Computed values

[r2SCAN] tetragonal CaAgYZn (P4mm, no. 99): electrical resistivity at 300 K = 31.6 uOhm cm
[PBEsol] cubic RhSi2 (Fm-3m, no. 225) (remark: doubtful: two programs disagree under PBEsol): electrical resistivity at 300 K = 18.9 uOhm cm
[PBEsol] trigonal TaV3Si2C2 (P3m1, no. 156), on the lattice of TaV3Ga2C2: electrical resistivity at 300 K = 28.5 uOhm cm
[PBEsol] Ti2ZnN MAX phase: electrical resistivity at 300 K = 31.8 uOhm cm
[r2SCAN] tetragonal YInCu (I4mm, no. 107): electrical resistivity at 300 K = 24.6 uOhm cm
[PBEsol] hexagonal ruthenium monoboride (RuB) (P-6m2, no. 187): electrical resistivity at 300 K = 6.2 uOhm cm
[r2SCAN] hexagonal Zr6Al2P (P-62m, no. 189): electrical resistivity at 300 K = 59.0 uOhm cm
[PBEsol] orthorhombic ordered Mg3In0.5Al0.5 (Amm2, no. 38): electrical resistivity at 300 K = 7.7 uOhm cm
[r2SCAN] hexagonal Zr5VC2N4 (P-6m2, no. 187): electrical resistivity at 300 K = 42.5 uOhm cm
[r2SCAN] tetragonal Ag3Cu (I4/mmm, no. 139), on the lattice of Pd3Cu: electrical resistivity at 300 K = 1.5 uOhm cm
[r2SCAN] Ti4C2PSe (P-6m2): electrical resistivity at 300 K = 28.9 uOhm cm
[r2SCAN] Mg2Y3Sn (P-3m1): electrical resistivity at 300 K = 45.3 uOhm cm
[PBEsol] tetragonal BaMgGa (P4/nmm, no. 129): electrical resistivity at 300 K = 74.7 uOhm cm
[r2SCAN] hexagonal BaZnSn (P6_3/mmc, no. 194) (remark: doubtful): electrical resistivity at 300 K = 76.5 uOhm cm
[r2SCAN] tetragonal ScRhAg2 (I4/mmm, no. 139): electrical resistivity at 300 K = 12.6 uOhm cm
[PBEsol] tetragonal Ag2LaSi2 (P4/mmm, no. 123): electrical resistivity at 300 K = 13.1 uOhm cm